Computed values

compound & symmetry & system & theory & result \\
\hline
wurtzite cadmium selenide & P6$_3$mc, hexagonal & -1% biaxial strain in the (11-20) plane & PET-OMat-S (machine-learned potential) & E$_{strain}$ 1.276 meV per atom; half-trace of the in-plane stress tensor (compression negative) -0.677 GPa \\
AlB$_2$N$_3$ & P3m1, trigonal & +0.5% uniaxial strain along [11-20] & PET-OMAD-S (machine-learned potential) & E$_{strain}$ 0.294 meV per atom; uniaxial stress σ (positive in tension) 2.480 GPa \\